Simulation summary

| Crystal | Symmetry | Theory | Colour CIELAB (L*) | Colour CIELAB (a*) | Colour CIELAB (b*) | Colour CIELAB (C*) |
|---|---|---|---|---|---|---|
| Sn2Ni9W | P4/mmm | DFT (r2SCAN) | 81 | 2 | 0.00 | 2 |
| Pd3SbAs | C2/m | DFT (r2SCAN) | 82 | 1 | 6 | 6 |
| InAgPdNi | F-43m | DFT (r2SCAN) | 82 | 0.00 | 7 | 7 |
| Sr3Au4Zn2 | C2/m | DFT (r2SCAN) | 79 | 1 | 0.00 | 1 |